Computed values

YAl2Ge2 (space group P-3m1, No. 164) by r2SCAN -> mean Bader charge (Y) 1.65 e, mean Bader charge (Al) 1.73 e, mean Bader charge (Ge) -2.55 e
C9H10BF4NO2 (space group P-1, No. 2) by r²SCAN+rVV10 -> mean Bader charge (C) 0.20 e, mean Bader charge (H) 0.28 e, mean Bader charge (B) 2.52 e, mean Bader charge (O) -1.23 e, mean Bader charge (N) -1.18 e, mean Bader charge (F) -0.86 e